LAK on r2SCAN geometries gives an O atom (bonded to 1 In, 1 Ga and 1 Zn at 1.80 to 2.11 Å) in amorphous InGaZnO4 of low density (4.75 g/cm³) (defect-free, quenched sample 2) (remark: such values missed their lab check; a learned potential made the glass; the sign means little, as η is near 1) a quadrupole coupling C_Q of ¹⁷O of 3.78 MHz.